Simulation summary

crystal  symmetry  case  theory  remark  result
CoCu<sub>4</sub>W  F-43m  -  MACE-MPA-0 (machine-learned potential)  -  longitudinal speed of sound in a polycrystal 5.121 km/s; transverse speed of sound in a polycrystal 2.531 km/s; elastic Debye temperature 370.1 K
AlCoRh  Fmmm  -  SevenNet-0 (machine-learned potential)  doubtful: it relaxed to a cell whose proportions differ from the given one's by over 8%  energy of formation -0.18 eV per atom
Cr<sub>2</sub>Hg<sub>4</sub>Rh<sub>3</sub>Ru<sub>3</sub>  Pmmm  -  DFT-PBEsol  -  density of states within about 0.4 eV of the Fermi level 1.087 states/eV per atom; spin polarisation near the Fermi level 8.12 %; largest spin moment on one atom 1.125 μB
C<sub>10</sub>H<sub>7</sub>F<sub>2</sub>NO<sub>3</sub>S  P-1  -  HSE06+D3  -  density 1.578 g/cm³; mean distance to the nearest neighbour 1.220 Å; lattice constant a 4.559 Å; lattice constant b 7.291 Å; lattice constant c 17.60 Å; mean distance from the F site to its first shell of neighbours 1.319 Å
RhNi4  I4/mmm  -  HSE12s  -  calculated band gap 0.00 eV
Ca<sub>5</sub>In  C2/m  -  r2SCAN+SOC  -  volume 37.5 Å³ per atom
CsF<sub>6</sub>In<sub>2</sub>K  R3  -  RS-DDH  -  calculated smallest direct gap 5.780 eV
PPdRh  P4/nmm  -  DFT (LDA)  -  volume 13.8 Å³ per atom
Br<sub>2</sub>Cl<sub>4</sub>KMoRb  C2  -1.2% axial strain in the [001] direction  DFT (r2SCAN)  -  longest distance from Rb to its first shell of neighbours 3.815 Å; mean transverse strain 0.399 %
As<sub>2</sub>PtRb<sub>4</sub>  R-3m  -  DFT (LDA)  -  calculated band gap 0.00 eV
Hf3Se4Te2  C2/m  -  rev-vdW-DF2  -  density of states within about 0.2 eV of the Fermi level 0.147 states/eV per atom
Ni5GaP  P4/mmm  -2% biaxial strain in the (100) plane  hybrid DFT (HSE06)  -  volume 11.0 Å³ per atom
Al<sub>3</sub>Ir<sub>2</sub>RhZr<sub>3</sub>  P-62m  -  hybrid DFT (HSE06)  -  energy of formation -1.08 eV per atom
N<sub>8</sub>Si<sub>5</sub>Sn  Pm  +6.75% [010]/[001] shear strain  DFT (r2SCAN)  -  onset of strong absorption (10 per μm) 4.850 eV; reflectance at 589 nm 12.74 %; refractive index at 589 nm 2.110; extinction coefficient at 589 nm 0.000; refractive index at 193 nm 2.520; extinction coefficient at 193 nm 0.443
Na3MoO4  I-42m  on the lattice of Na3CrO4  TM  -  net moment 0.12 μB per atom
Al<sub>3</sub>BInSb<sub>5</sub>  R3m  -  hybrid DFT (HSE06)  -  density of states within about 0.2 eV of the Fermi level 0.020 states/eV per atom
Cu<sub>2</sub>NiTi  P2<sub>1</sub>/m  +1% equibiaxial strain in (001)  SG4  -  density of states within about 0.2 eV of the Fermi level 0.683 states/eV per atom
Hf<sub>2</sub>SSe<sub>5</sub>Sn  P3m1  -  HSE06+D3(BJ)  -  calculated band gap 1.09 eV
HgMnSeTe  P-4m2  -  LAK  not the ground state; doubtful: it includes the strain energy of another functional's geometry  energy of formation -0.40 eV per atom
Ba3CaTe4  P4/mmm  -  DFT (LDA)  -  elastic constant C33 91.06 GPa; elastic constant C44 12.22 GPa; Poisson's ratio (Hill average) 0.267; longitudinal speed of sound in a polycrystal 3.491 km/s; transverse speed of sound in a polycrystal 1.969 km/s; elastic Debye temperature 193.3 K
C<sub>22</sub>H<sub>12</sub>S<sub>4</sub>  P-1  -  DD-RSH-CAM+SOC  -  calculated smallest direct gap 3.109 eV
GeNa<sub>4</sub>Si<sub>3</sub>  Pmm2  -1% equibiaxial strain in (010)  r2SCAN-L  -  density of states within about 0.2 eV of the Fermi level 0.265 states/eV per atom
Mo  Im-3m  -1.5% equibiaxial strain in (111)  AM05  -  density of states within about 0.2 eV of the Fermi level 0.605 states/eV per atom; mean Fermi velocity 8.171 10⁵ m/s; energy relative to the unstrained cell 9.665 meV/atom; mean in-plane stress, positive in tension -6.569 GPa
C<sub>3</sub>LuN<sub>6</sub>Y  R3  -  MACE-MPA-0 (machine-learned potential)  -  volume 15.8 Å³ per atom